Simulation summary

| Formula | Space group | Case | Theory | Remark | Result |
|---|---|---|---|---|---|
| wurtzite AlN | P63mc | Mo on Al's site, charge -1, spin 2, about C1 symmetry, nucleus: Al with 4 N at 1.86 to 1.91 Å, 3.17 Å from the atom with the most spin | DD-PBE0 on HSE06 geometries | the sign means little, as η is near 1 | quadrupole coupling eQVzz/h of ²⁷Al -3.55 MHz |
| alpha-Al2O3 | - | vanadium at the Al position, charge -1, spin 3/2, about C3 symmetry, nucleus: Al with 6 O at 1.81 to 1.98 Å, 3.52 Å from the atom with the most spin, mean of 3 alike | DD-PBE0 on HSE06 geometries | - | quadrupole coupling eQVzz/h of ²⁷Al -3.82 MHz; net spin on the atom (in its Voronoi cell) 0.002 electrons |